First-principles data

1. Ce2SnO2 [I4/mmm]: r²SCAN reflectance (450 nm) 17 %, reflectance (550 nm) 45 %, reflectance (633 nm) 42 %, reflectance (650 nm) 41 %
2. CoMgY2 [P4/mmm]: r²SCAN reflectance (450 nm) 53 %, reflectance (550 nm) 51 %, reflectance (633 nm) 48 %, reflectance (650 nm) 49 %
3. Hf2PdTi [P4/mmm]: r²SCAN reflectance (450 nm) 44 %, reflectance (550 nm) 56 %, reflectance (633 nm) 64 %, reflectance (650 nm) 64 %
4. Pd2PtZn [P4/mmm]: r²SCAN reflectance (450 nm) 56 %, reflectance (550 nm) 59 %, reflectance (633 nm) 64 %, reflectance (650 nm) 65 %
5. TaNbC [P3m1]: r²SCAN reflectance (450 nm) 49 %, reflectance (550 nm) 51 %, reflectance (633 nm) 51 %, reflectance (650 nm) 52 %
6. NiAuZn [I4mm]: r²SCAN reflectance (450 nm) 49 %, reflectance (550 nm) 53 %, reflectance (633 nm) 60 %, reflectance (650 nm) 61 %
7. MgBi2 [C2/m]: r²SCAN+rVV10 reflectance (450 nm) 59 %, reflectance (550 nm) 61 %, reflectance (633 nm) 61 %, reflectance (650 nm) 62 %
8. AgS [P6_3/mmc]: r²SCAN reflectance (450 nm) 17 %, reflectance (550 nm) 10 %, reflectance (633 nm) 17 %, reflectance (650 nm) 17 %